formula & method & remark & result \\
\hline
a single Pd adatom at a B step (with a triangular microfacet) of Ir(111) & transition-state theory on r2SCAN+rVV10 & this method missed its lab check on barriers; the program warned about an electronic state & single-path rate of terrace migration by hopping at 25 °C 4.6e+08 s⁻¹; single-path rate of terrace migration by hopping at 100 °C 2.4e+09 s⁻¹; single-path rate of terrace migration by hopping at 250 °C 1.6e+10 s⁻¹; single-path rate of terrace migration by hopping at 400 °C 4.7e+10 s⁻¹ \\
a single Pt adatom at a close-packed step of Ni(100) & transition-state theory on r2SCAN+rVV10 with RPBE's prefactor & this method missed its lab check on barriers & single-path rate of terrace migration by hopping at 25 °C 5.5e-06 s⁻¹; single-path rate of terrace migration by hopping at 100 °C 0.019 s⁻¹; single-path rate of terrace migration by hopping at 250 °C 210 s⁻¹; single-path rate of terrace migration by hopping at 400 °C 36000 s⁻¹ \\
Mn monomer at a close-packed step on Au(100) & transition-state theory on PBEsol with r2SCAN+rVV10's prefactor & the same calculation in r2SCAN+rVV10 missed its lab check on barriers & single-path rate of terrace migration by hopping at 25 °C 0.0056 s⁻¹; single-path rate of terrace migration by hopping at 100 °C 5.5 s⁻¹; single-path rate of terrace migration by hopping at 250 °C 14000 s⁻¹; single-path rate of terrace migration by hopping at 400 °C 1.1e+06 s⁻¹ \\
isolated Zn adatom at the A-type step (square microfacet) of Al(111) & transition-state theory on RPBE with r2SCAN+rVV10's prefactor & the same calculation in r2SCAN+rVV10 missed its lab check on barriers; only a scale, as the barrier is under 3 kT & single-path rate of terrace migration by hopping at 25 °C 3.4e+11 s⁻¹; single-path rate of terrace migration by hopping at 100 °C 4.5e+11 s⁻¹; single-path rate of terrace migration by hopping at 250 °C 6.4e+11 s⁻¹; single-path rate of terrace migration by hopping at 400 °C 7.7e+11 s⁻¹ \\
Hf monomer at a close-packed step on Mo(110) & transition-state theory on r2SCAN+rVV10 & this method missed its lab check on barriers; the program warned about an electronic state; the slab's magnetism may be an artefact & single-path rate of terrace migration by hopping at 25 °C 1.1e+06 s⁻¹; single-path rate of terrace migration by hopping at 100 °C 1.9e+07 s⁻¹; single-path rate of terrace migration by hopping at 250 °C 4.5e+08 s⁻¹; single-path rate of terrace migration by hopping at 400 °C 2.6e+09 s⁻¹ \\
a single Sn adatom at a B step (with a triangular microfacet) of Ru(0001) & transition-state theory on PBEsol & the same calculation in r2SCAN+rVV10 missed its lab check on barriers & single-path rate of terrace migration by hopping at 25 °C 9.8e+09 s⁻¹; single-path rate of terrace migration by hopping at 100 °C 2.7e+10 s⁻¹ \\
a single Co adatom at an A step (with a square microfacet) of Ag(111) & transition-state theory on RPBE with r2SCAN+rVV10's prefactor & the same calculation in r2SCAN+rVV10 missed its lab check on barriers; only a scale, as the barrier is under 3 kT & single-path rate of terrace migration by hopping at 25 °C 2.3e+11 s⁻¹; single-path rate of terrace migration by hopping at 100 °C 3.6e+11 s⁻¹; single-path rate of terrace migration by hopping at 250 °C 5.9e+11 s⁻¹; single-path rate of terrace migration by hopping at 400 °C 7.9e+11 s⁻¹ \\
isolated Fe atom adsorbed at the B-type ledge of Pd(111) (triangular microfacet geometry) & transition-state theory on RPBE with PBEsol's prefactor & the same calculation in r2SCAN+rVV10 missed its lab check on barriers; the adatom is metastable, as it's lower once it enters or rearranges the surface; the slab's magnetism may be an artefact & single-path rate of terrace migration by hopping at 25 °C 3e+10 s⁻¹; single-path rate of terrace migration by hopping at 100 °C 7.6e+10 s⁻¹ \\
isolated Au atom adsorbed at the B-type ledge of Re(0001) (triangular microfacet geometry) & transition-state theory on PBEsol with r2SCAN+rVV10's prefactor & the same calculation in r2SCAN+rVV10 missed its lab check on barriers & single-path rate of terrace migration by hopping at 25 °C 6.9e+08 s⁻¹; single-path rate of terrace migration by hopping at 100 °C 3.2e+09 s⁻¹; single-path rate of terrace migration by hopping at 250 °C 1.8e+10 s⁻¹; single-path rate of terrace migration by hopping at 400 °C 4.7e+10 s⁻¹ \\
a single Au adatom at a B step (with a triangular microfacet) of Ti(0001) & transition-state theory on RPBE with PBEsol's prefactor & the same calculation in r2SCAN+rVV10 missed its lab check on barriers & single-path rate of terrace migration by hopping at 25 °C 3.7e+10 s⁻¹ \\
a single Sb adatom at a close-packed step of V(110) & transition-state theory on PBEsol & the same calculation in r2SCAN+rVV10 missed its lab check on barriers; only a scale, as the barrier is under 3 kT & single-path rate of terrace migration by hopping at 250 °C 1.1e+11 s⁻¹; single-path rate of terrace migration by hopping at 400 °C 1.9e+11 s⁻¹ \\
lone Mg adatom at a B-type step edge on the Mg(0001) surface & transition-state theory on r2SCAN+rVV10 & this method missed its lab check on barriers; only a scale, as the barrier is under 3 kT & single-path rate of terrace migration by hopping at 25 °C 1e+12 s⁻¹; single-path rate of terrace migration by hopping at 100 °C 1.1e+12 s⁻¹; single-path rate of terrace migration by hopping at 250 °C 1.3e+12 s⁻¹; single-path rate of terrace migration by hopping at 400 °C 1.3e+12 s⁻¹ \\
Mg monomer at a close-packed step on Rh(100) & transition-state theory on r2SCAN+rVV10 with PBEsol's prefactor & this method missed its lab check on barriers; the program warned about an electronic state; the slab's magnetism may be an artefact & single-path rate of terrace migration by hopping at 25 °C 3100 s⁻¹; single-path rate of terrace migration by hopping at 100 °C 220000 s⁻¹; single-path rate of terrace migration by hopping at 250 °C 2.8e+07 s⁻¹; single-path rate of terrace migration by hopping at 400 °C 4e+08 s⁻¹ \\
Zn monomer at a close-packed step on Nb(110) & transition-state theory on r2SCAN+rVV10 with PBEsol's prefactor & this method missed its lab check on barriers; the program warned about an electronic state; the slab's magnetism may be an artefact & single-path rate of terrace migration by hopping at 25 °C 5.5e+09 s⁻¹; single-path rate of terrace migration by hopping at 100 °C 1.7e+10 s⁻¹; single-path rate of terrace migration by hopping at 250 °C 6e+10 s⁻¹ \\
a single Pd adatom at an A step (with a square microfacet) of Os(0001) & transition-state theory on r2SCAN+rVV10 & this method missed its lab check on barriers & single-path rate of terrace migration by hopping at 25 °C 1.5e+08 s⁻¹; single-path rate of terrace migration by hopping at 100 °C 1e+09 s⁻¹; single-path rate of terrace migration by hopping at 250 °C 9.1e+09 s⁻¹; single-path rate of terrace migration by hopping at 400 °C 3.1e+10 s⁻¹ \\